Computed values

Within DFT (PBEsol), AgNi4Ca2As3 in #115 is found to have an atomic volume of 16.1 Å^3/atom.
Al3NiAg2Mo2 in #99 was studied in HISS (remark: doubtful), where its atomic volume equals 15.2 Å^3/atom.